Compound; Case; Functional; Remark; Result
amorphous Si3N4 with 4.3×10¹⁴ cm⁻² NH2 and 4.3×10¹⁴ cm⁻² NH; "reaction C2H3O2* + H2 → AcOH + H* at a full inhibitor layer of acetic acid (bound by AcOH + NH2* → C2H3O2* + NH3; 4.3 per nm²), in-plane cell area 1.16 nm², pressure of the gas 10 Pa"; transition-state theory on r²SCAN+rVV10; "this method missed its lab check on layers' densities and losses; its edge-sharing tetrahedra may be unusually reactive; one patch of a glass that a learned potential made; the slab has a lower form"; "log10 k_des (k_des in s⁻¹) for the gaseous product at 250 °C 10.5; log10 of the reactive sticking coefficient at 250 °C -22.4"
non-crystalline Al2O3 with 7.2 surface OH groups per square nanometer; reaction O-H* + AsH3 → O-AsH2* + H2, in-plane cell area 1.11 nm², pressure of the gas 10 Pa; transition-state theory on optB88-vdW//r²SCAN+rVV10; "not checked against measurements; a product has no bond to the surface, and might desorb; includes a surface proton's move; one patch of a glass that a learned potential made; the slab has a lower form"; log10 k_des (k_des in s⁻¹) for the gaseous product at 250 °C 12.9
amorphous SiO2 with 4.1 OH per nm²; "reaction O-H* + MoO2Cl2 → O-MoO2Cl* + HCl at a full inhibitor layer of acetic acid (bound by AcOH + OH* → C2H3O2* + H2O; 3.4 per nm²), 1.45 nm² cell, gas at 10 Pa"; transition-state theory on r²SCAN+rVV10; "not checked against measurements; one patch of a glass that a learned potential made; the slab has a lower form; with estimated vibrations"; "log10 k_des (k_des in s⁻¹) for the gaseous product at 400 °C 12.9; log10 of the reactive sticking coefficient at 400 °C -8.9"
amorphous MoO3 with 4.1 OH per nm² (a model of molybdenum's native oxide); "reaction C6H11O* + H* → C6H12O at a full inhibitor layer of 3-hexyne (bound by hexyne + H* → C6H11*; 2.7 per nm²), 1.46 nm² cell"; transition-state theory on r²SCAN+rVV10; "this method missed its lab check on layers' densities and losses; one patch of a glass that a learned potential made; the reference surface relaxed to a lower form"; log10 k_des (k_des in s⁻¹) for the gaseous product at 250 °C 2.0
Si(100)-(2×1), with one H on each dimer atom; reaction Si-H* + AcOH → Si-OAc* + H2 (AcOH = acetic acid), 1.18 nm² cell, gas at 10 Pa; transition-state theory on ωB97M-V//r²SCAN+rVV10; not checked against measurements; log10 k_des (k_des in s⁻¹) for the gaseous product at 250 °C 12.6
non-crystalline TiO2 with 4.1 surface OH groups per square nanometer; "reaction C6H6N* + H* → aniline at a full inhibitor layer of aniline (bound by aniline + OH* → C6H6N* + H2O; 2.7 per nm²), 1.46 nm² of surface per supercell"; transition-state theory on r²SCAN+rVV10; "this method missed its lab check on layers' densities and losses; one patch of a glass that a learned potential made"; log10 k_des (k_des in s⁻¹) for the gaseous product at 250 °C 5.7
clean Mo(110) surface; "reaction C5HF6O2* + H2 → Hhfac + H* at a full inhibitor layer of hexafluoroacetylacetone (enol) (bound by Hhfac → C5HO2F6* + ½ H2; 2.6 per nm²), in-plane cell area 1.54 nm², pressure of the gas 10 Pa"; transition-state theory on r²SCAN+rVV10; this method missed its lab check on layers' densities and losses; "log10 k_des (k_des in s⁻¹) for the gaseous product at 250 °C -10.1; log10 of the reactive sticking coefficient at 250 °C -25.7"
amorphous WO3 with an OH density of 4.1 nm⁻², as a model of native W oxide; "reaction [C4H9S]* + MoO2Cl2 → Cl* + [C4H9S]MoO2Cl at a full inhibitor layer of butanethiol (bound by BuSH + OH* → C4H9S* + H2O; 4.1 per nm²), in-plane cell area 1.46 nm², pressure of the gas 10 Pa"; transition-state theory on optB88-vdW//r²SCAN+rVV10; "not checked against measurements; one patch of a glass that a learned potential made; the separated products may be too high; with estimated vibrations"; log10 k_des (k_des in s⁻¹) for the gaseous product at 400 °C 11.1